Compound, Space group, Functional, Result
MoCuF6, "P-1, No. 2", r2SCAN+U, effective density of states for holes at T = 300 K 4.9e+20 cm⁻³; energy offset ΔE to the next same-spin valence band 0.17 eV; magnitude of the VBM offset between spin channels 1.04 eV
AlMgLa2N, "P4/mmm, No. 123", r2SCAN, principal EFG component V_zz at the N site 4.14 ×10²¹ V/m²; η_Q(N) 0.00; abs(C_Q) for N 2.05 MHz; highest ν_NQR(N) 1.54 MHz
Zn8Ir4Sc, "I4/mmm, No. 139", r2SCAN, maximum ρλ over the transport axes 15.7 ×10⁻¹⁶ Ω m²
Cr2MnCo, F-43m, r2SCAN, reflectivity (450 nm) 57 %; reflectivity (550 nm) 57 %; reflectivity (633 nm) 56 %; reflectivity (650 nm) 56 %
AcYTl2Se4, "P2/m, No. 10", r2SCAN+rVV10, average Bader charge of Tl 0.56 e; average Bader charge of Y 1.97 e; average Bader charge of Ac 1.97 e; average Bader charge of Se -1.27 e
In2CaSe4, "I422, No. 97", r2SCAN+rVV10 shifted to the HSE06 gap, "theoretical onset–gap separation (E_onset − E_gap) 0.17 eV; energy at which direct absorption first reaches 10 per micrometre 3.07 eV; α_dir(589 nm) 0.00 per μm; ideal solar cell efficiency η (thickness L = 0.5 μm, direct absorption) 10.3 %"
V2AgS4, "P3m1, No. 156", r2SCAN+rVV10, mean Ag Bader volume 18.8 Å³; mean V Bader volume 9.1 Å³; mean S Bader volume 20.5 Å³
Zn(HSeO3)2, P21/c, r2SCAN shifted to the HSE06 gap, "energy at which direct absorption first reaches 1 per micrometre 6.16 eV; theoretical onset–gap separation (E_onset − E_gap) 0.27 eV; energy at which direct absorption first reaches 10 per micrometre 6.32 eV; α_dir(589 nm) 0.00 per μm; ideal solar cell efficiency η (thickness L = 0.5 μm, direct absorption) 0.0 %"
C10H18N8NiO2, "P-1, No. 2", r2SCAN+rVV10, mean Ni Bader volume 13.1 Å³; mean C Bader volume 7.6 Å³; mean O Bader volume 15.0 Å³; mean N Bader volume 12.0 Å³; mean H Bader volume 6.0 Å³
Li2VTeO6, Pnn2, r2SCAN, energy above the ground-state hull 51 meV/atom; cohesive energy (E_coh) 4.68 eV per atom; ρ 4.71 g/cm³; SOC-corrected formation energy -1.957 eV per atom
Au4Pd5V, "P4/mmm, No. 123", r2SCAN, bulk modulus K 169 GPa
SbAsTe3, "Pnma, No. 62", r2SCAN+rVV10, electron effective mass m* (in-plane) 0.20 m₀; density of states effective mass for electrons 1.0 m₀; effective DOS N_c (T = 300 K) 2.6e+19 cm⁻³; energy of the next conduction band above the lowest one 0.00 eV; m_h 0.22 m₀; in-plane m_h* 0.18 m₀
RuVSrAs2, "I-4m2, No. 119", r2SCAN, mean Sr Bader volume 19.2 Å³; mean V Bader volume 11.2 Å³; mean Ru Bader volume 20.0 Å³; mean As Bader volume 25.5 Å³
Sn2Nb3HfC2, "P3m1, No. 156", r2SCAN, ε_2 at 0.5 eV excluding the intraband (Drude) term 56; ε_2 at 0.75 eV excluding the intraband (Drude) term 45; ε_2 at 1 eV excluding the intraband (Drude) term 38; ε_2 at 1.25 eV excluding the intraband (Drude) term 26; ε_2 at 1.5 eV excluding the intraband (Drude) term 20; ε_2 at 2 eV excluding the intraband (Drude) term 16
Zn2Au2Pd3, "C2/m, No. 12", r2SCAN, lightness (L*) 79; a* (CIELAB colour) 0.00; CIELAB b* 2; C* value in CIELAB color space 2
AuAgPd2, "R3m, No. 160", HSE06, theoretical bandgap energy 0.00 eV
Ba2Au3Al, Pmm2, r2SCAN, formation energy per atom -0.72 eV per atom
Al7Mg3Si4O22, "Amm2, No. 38", r2SCAN, average Bader charge of Mg 1.77 e; average Bader charge of Al 2.59 e; average Bader charge of Si 3.33 e; average Bader charge of O -1.67 e
Rh2NiYSi2, "Imma, No. 74", r2SCAN, ε_2 at 3 eV excluding the intraband (Drude) term 11; ε_2 at 5 eV excluding the intraband (Drude) term 8.7
InZnMgBr5, "C2/c, No. 15", r2SCAN+rVV10, formation energy per atom -1.17 eV per atom
PbHgSr, "P63mc, No. 186", r2SCAN, elastic modulus c11 76.3 GPa; elastic modulus c12 39.1 GPa; elastic modulus c13 21.1 GPa; elastic modulus c33 47.0 GPa; elastic modulus c44 29.6 GPa
Pb8O13P2, "C2/m, No. 12", r2SCAN+rVV10 shifted to the HSE06 gap, long-wavelength index of refraction 2.22; ion-clamped dielectric constant 4.94; real part of the complex refractive index at 589 nm 2.32; long-wavelength refractive-index anisotropy 0.035; Δn at 589 nm 0.044; constringence 16
InPd2Mg2, "Fdd2, No. 43", r2SCAN, minimum Mg–Pd interatomic distance 2.68 Å; minimum Pd–In interatomic distance 2.68 Å
Al5Sb3Se3, "Pmm2, No. 25", r2SCAN+rVV10, density of states effective mass for electrons 0.29 m₀; effective DOS N_c (T = 300 K) 4e+18 cm⁻³; energy of the next conduction band above the lowest one 0.41 eV; m_h 0.31 m₀; density-of-states mass m_d* for holes 0.94 m₀; effective density of states for holes at T = 300 K 2.3e+19 cm⁻³
Co5Fe3, "Imm2, No. 44", r2SCAN, magnetization 2.33 T; electron spin polarisation at ε_F -58 %
NbFeBa2O6, "P63/mmc, No. 194", r2SCAN+U, O 2p orbital occupancy per atom 5.1; centre of gravity of the occupied O 2p states with respect to the top of the valence band -2.60 eV
Rb3PS4, Pnma, r2SCAN+rVV10, linear pressure coefficient of E_g 111 meV/GPa; theoretical hydrostatic deformation potential of the gap (dE_g/dlnV) -2.33 eV; theoretical direct-gap volume deformation potential a_V -2.33 eV; bulk modulus B 21.1 GPa
La6As3TeSe2, "C2/m, No. 12", r2SCAN+rVV10, ε_2 at 0.5 eV excluding the intraband (Drude) term 7.7; ε_2 at 0.75 eV excluding the intraband (Drude) term 2.5; ε_2 at 1 eV excluding the intraband (Drude) term 1.0; ε_2 at 1.25 eV excluding the intraband (Drude) term 0.56; ε_2 at 1.5 eV excluding the intraband (Drude) term 0.42; ε_2 at 2 eV excluding the intraband (Drude) term 1.2
TaCaRbS4, "P21/m, No. 11", r2SCAN+rVV10, density of states effective mass for electrons 2.0 m₀; effective DOS N_c (T = 300 K) 7e+19 cm⁻³; energy of the next conduction band above the lowest one 0.23 eV; m_h 1.5 m₀; density-of-states mass m_d* for holes 3.5 m₀; effective density of states for holes at T = 300 K 1.6e+20 cm⁻³
Ac2CN3Cl, "Cmmm, No. 65", r2SCAN, principal EFG component V_zz at the C site -3.99 ×10²¹ V/m²; η_Q(C) 0.06; principal EFG component V_zz at the Cl site 1.79 ×10²¹ V/m²; η_Q(Cl) 0.23; abs(C_Q) for Cl 3.54 MHz; highest ν_NQR(Cl) 1.79 MHz
C6H4PbS2, "P21/c, No. 14", r2SCAN+rVV10, mean Pb Bader volume 27.5 Å³; mean C Bader volume 10.2 Å³; mean H Bader volume 5.8 Å³; mean S Bader volume 27.5 Å³
Sn2Ru2SrB, "P4/mmm, No. 123", r2SCAN, Sr 4d projected DOS at the Fermi level (states/eV per Sr atom) 0.45; Ru 4d projected DOS at the Fermi level (states/eV per Ru atom) 0.39; Sn 5s projected DOS at the Fermi level (states/eV per Sn atom) 0.030; Sn 5p projected DOS at the Fermi level (states/eV per Sn atom) 0.25; B 2p projected DOS at the Fermi level (states/eV per B atom) 0.042